Calculated properties

Compound; Space group; System; Theory; Remark; Result
barium palladium oxide (BaPdO₃); C2/m, #12; -; r2SCAN+D3(BJ)-ATM; doubtful; CBM effective mass 1.14 mₑ
CsSbS2; R3m; -; MN12-SX; -; calculated lowest direct bandgap 1.839 eV
MoZrGe₂Sb₂; P4mm, #99; -; DFT-PBEsol; -; calculated electronic band gap 0.00 eV
ordered Mg₀.₇₅Zn₀.₂₅O; Cmmm, #65; (001)-plane biaxial strain: +2%, cell clamped out of plane; DFT-r2SCAN; -; calculated lowest direct bandgap 3.957 eV